DFT results

Formula; Symmetry; System; Theory; Remark; top zone-centre optical mode [cm⁻¹]
Al2 V1 Zr1; No. 123; -; MACE-MPA-0 (machine-learned potential); without LO-TO splitting; 290
Hf4 Sc1 Ti1; No. 38; -; PET-OMat-S (machine-learned potential); without LO-TO splitting; 212
Cr1 Mo1 V2; No. 216; +3% biaxial strain in the (001) plane; HSE06; without LO-TO splitting; 310
Al2 Ga1 Lu2 N5; No. 166; -; HSE06; without LO-TO splitting; 739